Calculated properties

When TaNbW2 (Imm2) is calculated with HSE06, the computed band gap is 0.00 eV.